Computed values

Crystal; Space group; Method; Result
KBa2FeO3; P4mm; r2SCAN meta-GGA; "ρ 4.83 g cm⁻³; formation energy ΔEcp relative to the most competing phases 75 meV atom⁻¹; energy of cohesion 4.63 eV atom⁻¹; density of states at the Fermi level 0.03 per eV per atom"
SrGeF6; Pna2_1; r2SCAN meta-GGA; net magnetic moment μ 0.00 Bohr magnetons per atom